Simulation summary

With HSE06 (partly with r2SCAN force constants) + T-matrix and Boltzmann transport, we obtain for a Sb dopant on an Al site (Sb<sub>Al</sub>) in α-aluminum(III) oxide in #167 (charge state -2, off-center Sb, phonon-carrier scattering neglected, directionally averaged) (remark: the same calculation in r2SCAN missed its lab check on dopants that give free carriers; the defect's scattering is probably a little low; may not be converged in the phonon mesh; the change in the bonds probably reaches beyond the atoms calculated) a lattice thermal conductivity at 300 K (1e17 defects/cm³) of 37.3 W/(m K), a lattice thermal conductivity at 300 K (1e18 defects/cm³) of 36.9 W/(m K), a lattice thermal conductivity at 300 K (1e19 defects/cm³) of 33.9 W/(m K), a lattice thermal conductivity at 300 K (1e20 defects/cm³) of 22.5 W/(m K) and a lattice thermal conductivity at 300 K (1e21 defects/cm³) of 9.56 W/(m K).
Calculations on an isolated pair of neutral Ne and Al atoms (lowest electronic state found, relative to the separate atoms) with scalar-relativistic Hartree-Fock (remark: not checked against measurements) yield an interaction energy (0.4 Å apart) of 635.6 eV, an interaction energy (0.45 Å apart) of 467.4 eV, an interaction energy (0.5 Å apart) of 355.6 eV, an interaction energy (0.6 Å apart) of 227.1 eV, an interaction energy (0.7 Å apart) of 150.7 eV and an interaction energy (0.8 Å apart) of 89.12 eV.
With PBEsol ΔSCF on r2SCAN+rVV10 geometries, we obtain for a C atom (in C8H10O2Ru; bonded to 3 C and Ru; one of 2 alike) of the adsorbed product of the step Ru(dmbd)(CO)3 → Ru(dmbd)(CO)2* + CO* (dmbd = 2,3-dimethylbutadiene) on bare Co(0001) (coverage 1.19 per nm²) (remark: not checked against measurements; the product may have lower forms; a charge-transfer final state, so the main line may lie higher) a core-level C 1s binding-energy shift (relative to C bonded to 3 C and Ru in gaseous Ru(dmbd)(CO)3, after adding the adsorbate-free surface's work function) of -1.32 eV.
With r²SCAN, we obtain for substitutional Mn on Al sites at the NiAl(110)/O-terminated α-quartz SiO<sub>2</sub>(0001) coincidence interface (A = 1.74 nm² per solute, coincidence lattice of 15:8 surface meshes, azimuthal rotation 30°, SiO<sub>2</sub> strained by 2.9% and 0.8%) (remark: this method missed its lab check; an idealized interface, with no sites tried inside the SiO2; the partner has distorted; the conductor would break within itself first; the fracture surfaces are metastable; the bare oxygen-rich face may have a lower form) a Rice-Wang change in the work of separation per solute atom (negative if embrittling) (solute on the NiAl fracture surface) of -0.11 eV and a change in the work of separation per area (solute on the NiAl fracture surface) of -0.01 J/m².